[RPA@r2SCAN] Au4PdY (R3m, no. 160): enthalpy of formation = -0.52 eV atom⁻¹
[MACE-MPA-0 (machine-learned potential)] Pt4Pd6LiCu (I4/mmm): enthalpy of formation = -0.12 eV atom⁻¹
[r2SCAN+D3(BJ)] YAgTe2 (P212121): enthalpy of formation = -1.09 eV atom⁻¹
[PET-OMat-S (machine-learned potential)] AsCaMgPSr (Cmc2_1, no. 36): enthalpy of formation = -1.08 eV atom⁻¹
[r2SCAN] Ba3Bi2O8 (R-3m, no. 166): enthalpy of formation = -1.92 eV atom⁻¹
[PBEsol] F6NiSn (R-3, no. 148): enthalpy of formation = -2.16 eV atom⁻¹
[r2SCAN] LuMg2Sr (P4/mmm, no. 123): enthalpy of formation = -0.02 eV atom⁻¹
[HSE06] AlCaIr2Zr (I-4m2, no. 119): enthalpy of formation = -0.81 eV atom⁻¹
[optB88-vdW] IrAsTe (Pca21) (remark: doubtful: it includes the strain energy of another functional's geometry): enthalpy of formation = -0.26 eV atom⁻¹
[PBEsol] AlAsS4 (I-4): enthalpy of formation = -0.41 eV atom⁻¹
[r2SCAN+SOC] Ti3Nb3Al2C4 (P-3m1): enthalpy of formation = -0.80 eV atom⁻¹
[rMS-RPBEl] Al3Cu2NiZr3 (P-62m, no. 189): enthalpy of formation = -0.56 eV atom⁻¹
[BEEF-vdW] Mo2NbRu2Cu (P4mm): enthalpy of formation = 0.09 eV atom⁻¹
[vdW-DF3-opt2] As2Cu2LaSr (P-3m1, no. 164): enthalpy of formation = -0.89 eV atom⁻¹
[PBEsol] TiNbMoP3 (R3): enthalpy of formation = -1.03 eV atom⁻¹
[TPSS] In2MgSr (Fm-3m, no. 225): enthalpy of formation = -0.29 eV atom⁻¹
[r2SCAN] Mg2PdAl (P63/mmc): enthalpy of formation = -0.51 eV atom⁻¹
[r2SCAN] NbPdS4Se2Ta (Cm, no. 8) (remark: doubtful: it includes the strain energy of another functional's geometry): enthalpy of formation = -0.93 eV atom⁻¹
[MS-PBEl] In2PtRhTi2 (P-6m2, no. 187): enthalpy of formation = -0.57 eV atom⁻¹
[LDA] AlPN2 (P-4m2) (remark: doubtful: it includes the strain energy of another functional's geometry): enthalpy of formation = -0.32 eV atom⁻¹
[RPA@r2SCAN] B4VW2 (Immm, no. 71): enthalpy of formation = -0.50 eV atom⁻¹
[BEEF-vdW] CGe2Si2Ta (Imm2, no. 44): enthalpy of formation = 0.31 eV atom⁻¹
[PBEsol] Ag2Cl6GaNa (R3, no. 146): enthalpy of formation = -0.99 eV atom⁻¹
[WC] In2SeSn (I-42d, no. 122) (remark: doubtful: it includes the strain energy of another functional's geometry): enthalpy of formation = -0.17 eV atom⁻¹
[LDA] Nb2O9Pb3Sr (P-3m1, no. 164): enthalpy of formation = -2.54 eV atom⁻¹
[PET-OMAD-S (machine-learned potential)] AsMgP7Sr4 (Cm, no. 8): enthalpy of formation = -0.80 eV atom⁻¹
[PET-OMat-S (machine-learned potential)] HfCr5Ga2 (P-4m2): enthalpy of formation = 0.07 eV atom⁻¹
[HSE06] Be2CuInTe4 (I-42m) (remark: doubtful: it includes the strain energy of another functional's geometry): enthalpy of formation = -0.43 eV atom⁻¹
[SevenNet-0 (machine-learned potential)] CsGaInO4Rb (P2/m, no. 10): enthalpy of formation = -1.46 eV atom⁻¹
[MACE-MPA-0 (machine-learned potential)] ScSi (Pnma, no. 62): enthalpy of formation = -0.82 eV atom⁻¹
[AM05] As2GaTi6 (P-62m, no. 189): enthalpy of formation = -0.75 eV atom⁻¹
[r2SCAN+SOC] AgAuLa2 (R-3m, no. 166): enthalpy of formation = -0.44 eV atom⁻¹